DFT results

We ran rev-vdW-DF2 on r2SCAN+rVV10 geometries on one Ar atom in a-Al3O3N (energetically preferred site in one glass model, centered 2.08 Å from the nearest atom of the unperturbed network, closest approach Ar–Al at 2.39 Å) (remark: not checked against measurements; a learned potential made the glass) and found that its solution energy (from the free gas, negative if bound) is 2.38 eV.
We ran r2SCAN on interstitial Au in TaC in Fm-3m (remark: not checked against measurements; it pushes an atom of C off its site) and found that its solution energy (against bulk Au) is 10.33 eV.
We ran r2SCAN on Li on Ti's site in TiAl3 in I4/mmm (remark: not checked against measurements) and found that its solution energy (against bulk Li and bulk Ti) is 1.70 eV.
When a Pt_Al center in ruthenium aluminide in #221 (Δμ_i ≤ 0 and vacancy E_f ≥ 0 as the only bounds on the rich limits, no limits from other compounds) is calculated with optB86b-vdW on r2SCAN geometries (remark: not checked against measurements), the solution energy (Ru-rich, Pt from bulk Pt) is 0.52 eV and the solution energy (Al-rich, Pt from bulk Pt) is 1.78 eV.
We ran r2SCAN on iridium interstitial in amorphous Ta39Al14N47 (seeded in the largest open-volume sites and relaxed, site-averaged) (remark: not checked against measurements; a learned potential made the glass; the glass settled further at some sites) and found that its solution energy (against bulk Ir) is 0.78 eV.
When H trapped at a vacancy of N in AlNTi2 in #194 (H neighboring 6 Ti, incl. N vacancy formation, μ_H from H2(g), μ_N from pure N) is calculated with RPBE on rescaled r2SCAN geometries (remark: not checked against measurements), the solution energy (without zero-point energy) is 3.42 eV and the solution energy (with zero-point energy from r2SCAN) is 3.45 eV.
When a Li_Ti center in pentatitanium trisilicide in #193 (energetically preferred site among the inequivalent ones) is calculated with PBEsol on r2SCAN geometries (remark: not checked against measurements), the solution energy (against bulk Li and bulk Ti) is 1.56 eV.
When a Mo_Ta center in tantalum mononitride in #187 is calculated with optB86b-vdW on r2SCAN geometries (remark: not checked against measurements), the solution energy (against bulk Mo and bulk Ta) is 1.38 eV.
We ran rev-vdW-DF2 on r2SCAN+rVV10 geometries on one NH3 molecule in Si44N62H26 model of a-SiN:H with 20% hydrogen content (energetically preferred site in one glass model, centered 2 Å from the nearest atom of the unperturbed network, closest approach N–H at 1.86 Å) (remark: not checked against measurements; the glass is a bond-switching model; for the intact gas, which may also react with the glass) and found that its solution energy (from the free gas, negative if bound) is -0.73 eV.
We ran r2SCAN on an Au_Ni center in nickel monoaluminide in #221 (Δμ_i ≤ 0 and vacancy E_f ≥ 0 as the only bounds on the rich limits, no limits from other compounds) (remark: not checked against measurements) and found that its solution energy (Ni-rich, Au from bulk Au) is 1.17 eV and its solution energy (Al-rich, Au from bulk Au) is 0.12 eV.
When Mo on Co's site in CoSi2 in Fm-3m (rich limits set by the pure elements or spontaneous vacancies, ignoring other compounds) is calculated with r2SCAN (remark: not checked against measurements), the solution energy (Co-rich, Mo from bulk Mo) is 2.62 eV and the solution energy (Si-rich, Mo from bulk Mo) is 1.39 eV.
When an interstitial Ru in OSG (SiCOH) (a quarter of bridging linkages CH2) (q = 0, average of the lowest-energy sites of the cells) is calculated with PBEsol on r2SCAN geometries (remark: not checked against measurements; the glass is a bond-switching model; this method may prefer other sites), the solution energy (against bulk Ru) is 4.88 eV and the solution energy (against a free Ru atom) is -2.89 eV.
When molybdenum interstitial in amorphous Si4O5N2 (q = +2, E_F = E_g/2 above the VBM, average of the lowest-energy sites of all cells) is calculated with DD-PBE0 on r2SCAN geometries (remark: not checked against measurements; a learned potential made the glass), the solution energy (against a free Mo atom) is -1.39 eV.
When one He atom in threefold-coordinated (sp²) amorphous BN (energetically preferred site in one glass model, centered 3 Å from the nearest atom of the unperturbed network, closest approach He–B at 3.00 Å) is calculated with PBE0-D3(BJ) on r2SCAN+rVV10 geometries (remark: not checked against measurements; the glass is a bond-switching model), the solution energy (from the free gas, negative if bound) is -0.05 eV.
We ran HSE06 on r2SCAN geometries on sodium interstitial in amorphous Na2Si2O5 (q = +1, E_F = E_g/2 above the VBM, average of the lowest-energy sites of all cells) (remark: not checked against measurements; a learned potential made the glass) and found that its solution energy (against a free Na atom) is -2.54 eV.
We ran HSE06 on r2SCAN geometries on an extra Mo atom in amorphous Si2N2O (charge +2, Fermi level at mid-gap, mean over cells' lowest sites) (remark: not checked against measurements; a learned potential made the glass; the guest binds to a flaw of the glass in some cells) and found that its solution energy (against a free Mo atom) is -1.42 eV.
We ran PBE0-D3(BJ) on r2SCAN+rVV10 geometries on one H2 molecule in a-AlN (energetically preferred site in one glass model, centered 2.37 Å from the nearest atom of the unperturbed network, closest approach H–N at 2.21 Å) (remark: not checked against measurements; a learned potential made the glass; for the intact gas, which may also react with the glass) and found that its solution energy (from the free gas, negative if bound) is 0.00 eV.
When F trapped at a vacancy of Au in purple gold in #225 (F neighboring 2 Al, incl. Au vacancy formation, μ_F from HF with H2 as product, μ_Au from pure Au) is calculated with r2SCAN+rVV10 on rescaled r2SCAN geometries (remark: not checked against measurements), the solution energy (without zero-point energy) is 1.96 eV and the solution energy (with zero-point energy from r2SCAN) is 1.89 eV.
When one Ar atom in a-ZrO2 (energetically preferred site in one glass model, centered 2.13 Å from the nearest atom of the unperturbed network, closest approach Ar–O at 2.62 Å) is calculated with r2SCAN+rVV10 (remark: not checked against measurements; a learned potential made the glass), the solution energy (from the free gas, negative if bound) is 1.31 eV and the zero-point correction to the solution energy is 0.04 eV.
When one NH3 molecule in a-SiO2 (energetically preferred site in one glass model, centered 2.28 Å from the nearest atom of the unperturbed network, closest approach N–Si at 2.03 Å) is calculated with PBE0-D3(BJ) on r2SCAN+rVV10 geometries (remark: not checked against measurements; a learned potential made the glass), the solution energy (from the free gas, negative if bound) is -0.74 eV.
When an extra Ru atom in methyl-doped organosilicate glass (SiCOH) at one CH3 to three Si (q = +1, E_F = E_g/2 above the VBM, average of the lowest-energy sites of all cells) is calculated with r2SCAN (remark: not checked against measurements; the glass is a bond-switching model), the solution energy (against bulk Ru) is 4.88 eV and the solution energy (against a free Ru atom) is -1.39 eV.
We ran rev-vdW-DF2 on r2SCAN+rVV10 geometries on one H2O molecule in a-TiO2 (energetically preferred site in one glass model, centered 2.31 Å from the nearest atom of the unperturbed network, closest approach H–O at 1.58 Å) (remark: not checked against measurements; a learned potential made the glass; for the intact gas, which may also react with the glass) and found that its solution energy (from the free gas, negative if bound) is -0.63 eV.
We ran PBEsol on r2SCAN geometries on Au at the N position in Ti₂N in P4₂/mnm (remark: not checked against measurements) and found that its solution energy (against bulk Au and N2) is 8.25 eV.
We ran PBEsol on rescaled RPBE geometries on an O_i center in cobalt in #225 (ferromagnetic phase, O at its ground-state site, 6 Co in its first shell, O2 gas as the oxygen source) (remark: the same calculation in RPBE missed its lab check on heats of solution) and found that its solution energy (without zero-point energy) is -0.42 eV and its solution energy (with zero-point energy from RPBE) is -0.39 eV.
We ran optB86b-vdW on r2SCAN geometries on a Cu_C center in dimolybdenum carbide in #60 (Δμ_i ≤ 0 and vacancy E_f ≥ 0 as the only bounds on the rich limits, no limits from other compounds) (remark: not checked against measurements) and found that its solution energy (Mo-rich, Cu from bulk Cu) is 4.01 eV and its solution energy (C-rich, Cu from bulk Cu) is 4.57 eV.
We ran PBE0-D3(BJ) on r2SCAN+rVV10 geometries on one NO molecule in amorphous Si40C44H60 (SiC:H, [H] = 42 at.%) (energetically preferred site in one glass model, centered 2.46 Å from the nearest atom of the unperturbed network, closest approach O–H at 2.46 Å) (remark: not checked against measurements; the glass is a bond-switching model; the search can miss sites where the gas takes an electron or reacts) and found that its solution energy (from the free gas, negative if bound) is -0.22 eV.
When gallium interstitial in amorphous AlN (q = +3, E_F = E_g/2 above the VBM, average of the lowest-energy sites of all cells) is calculated with HSE06 on r2SCAN geometries (remark: not checked against measurements; a learned potential made the glass), the solution energy (against a free Ga atom) is -1.12 eV.
We ran PBEsol on r2SCAN geometries on rhodium interstitial in amorphous Ni55W45 (seeded in the largest open-volume sites and relaxed, site-averaged) (remark: not checked against measurements; a learned potential made the glass) and found that its solution energy (against bulk Rh) is -0.27 eV.
When a Si_i center in tantalum metal in #229 is calculated with PBEsol on r2SCAN geometries (remark: not checked against measurements), the solution energy (against bulk Si) is 2.53 eV.
When a Ru_i center in AlN2Ti in #141 (ordered alloy) is calculated with r2SCAN (remark: not checked against measurements), the solution energy (against bulk Ru) is 9.27 eV.
We ran PBE0-D3(BJ) on r2SCAN+rVV10 geometries on one CO molecule in CH2-bridged OSG (SiCOH) with CH2 at 25% of the bridging sites (modeled as Si32C16O48H32) (energetically preferred site in one glass model, centered 2.76 Å from the nearest atom of the unperturbed network, closest approach O–H at 2.49 Å) (remark: not checked against measurements; the glass is a bond-switching model) and found that its solution energy (from the free gas, negative if bound) is -0.32 eV.
When an extra Ga atom in amorphous Al2O3 (charge +1, Fermi level at mid-gap, mean over cells' lowest sites) is calculated with HSE06 on r2SCAN geometries (remark: not checked against measurements; a learned potential made the glass), the solution energy (against a free Ga atom) is -2.05 eV.